DFT results

rock salt CaO (Fm-3m, cubic) (+3.6% biaxial strain in the (001) plane, other dimensions held) was studied in r²SCAN, where its mean electron mass equals 0.59 m_e. Experiment gives unstrained CaO (phase not stated) an electron mass of 0.68 m_e (700 to 800 K, polaron, Hall mobility).
Ba2ZnN2 (I4/mmm) was studied in PBE+D3(BJ), where its mean electron mass equals 0.85 m_e.
BAl$_{2}$PAs$_{2}$ (P3m1, trigonal) was studied in PBEsol+D3(BJ) (remark: doubtful), where its mean electron mass equals 0.14 m_e.
ordered Sc$_{0.5}$Al$_{0.5}$N (R-3m, rhombohedral) (+1.6% biaxial strain in the (0001) plane) was studied in GGA-PBEsol, where its mean electron mass equals 0.36 m_e.
Within GGA-PBEsol, rock-salt SrS (Fm-3m) is found to have a mean electron mass of 0.40 m_e.
YCuO$_{2}$ (R-3m, rhombohedral) (on the lattice of LaCuO2) was studied in PBE+U, where its mean electron mass equals 0.67 m_e.
Within DFT-LDA, GeS$_{2}$ (I-42d, tetragonal) (on the lattice of GeSe2) (remark: doubtful: it relaxed to a cell whose proportions differ from the given one's by over 8%) is found to have a mean electron mass of 0.42 m_e.
Within GGA-PBEsol, ordered Cd$_{0.5}$Zn$_{0.5}$S (P-4m2, tetragonal) is found to have a mean electron mass of 0.14 m_e.
Within PW91, NaNCO (R3m) (at 5 GPa) is found to have a mean electron mass of 0.63 m_e.
Within GGA-PBE, In$_{2}$AlPAs$_{2}$ (I-4m2, tetragonal) is found to have a mean electron mass of 0.04 m_e.
B1 PbSe (+4.5% uniaxial strain along [001]) was studied in GGA-PBEsol (remark: doubtful: the gap is so narrow that the bands may be inverted), where its mean electron mass equals 0.11 m_e. Experiment gives unstrained PbSe (Fm-3m) an electron mass of 0.07 m_e (300 K).
BaAlGeH (P3m1) (+1% biaxial strain in the (0001) plane) was studied in r²SCAN, where its mean electron mass equals 0.43 m_e.
zinc-blende GaP (F-43m) (+1.6% biaxial strain in the (001) plane) was studied in GGA-PBEsol, where its mean electron mass equals 0.32 m_e. Experiment gives unstrained GaP (F-43m) an electron mass of 0.35 m_e (298 K).
Cd2SSe (P-4m2) was studied in RPBE, where its mean electron mass equals 0.11 m_e.
CdS (P6$_{3}$mc, hexagonal) (on the lattice of CdSe) was studied in r²SCAN+D3(BJ), where its mean electron mass equals 0.14 m_e. Experiment gives unstrained CdS (P63mc) an electron mass of 0.21 m_e (average weighted mass).
Within MS2, ceria (CeO$_{2}$) (-1.5% biaxial strain in the (001) plane) (remark: doubtful) is found to have a mean electron mass of 3.06 m_e.